Computed values

r²SCAN predicts that monoclinic LaThSiO4N (1 0 0) (P2_1/c) has a VBM depth below vacuum of 4.23 eV.
r²SCAN predicts that hexagonal Ta2S3 (P6_3/mmc) has a ΔEf of -1.22 eV per atom.
r²SCAN gives LaGa6 (C2/m) a D_calc of 6.47 g cm⁻³, an energy relative to competing phases of -20 meV/atom, an atomisation energy per atom of 3.41 eV per atom and a density of states at the Fermi level of 0.17 per eV per atom.
r²SCAN predicts that hexagonal PbTa2PS2 (P-6m2) has an incompressibility of 100 GPa.